r2SCAN molecular dynamics run on amorphous HfO2 with 6.7 OH per nm², then modified (added HCl: 6.7 per nm²), recoil ejection of H3O from the surface, H₃O kicked as a whole along the outward surface normal, no covalent bonds to the surface, O 0.41 Å below the highest atom, 1.19 nm² cell, 0 K (remark: not checked against measurements; may be off, as the trajectory didn't conserve energy well; a learned potential made the glass) finished: outward kinetic energy left to the H2O once it has escaped (estimated after a recoil of 3.361 eV) = 0.01 eV
r2SCAN molecular dynamics run on (0001) surface of α-quartz SiO₂, originally bare and siloxane-terminated, then dosed with 7.0 HF per nm², recoil ejection of H2O from the surface, H₂O kicked as a whole along the outward surface normal, no covalent bonds to the surface, O 0.60 Å below the highest atom, 1.44 nm² cell, 0 K (remark: not checked against measurements; may be off, as the trajectory didn't conserve energy well) finished: outward kinetic energy left to the H2O once it has escaped (estimated after a recoil of 0.8502 eV) = 0.03 eV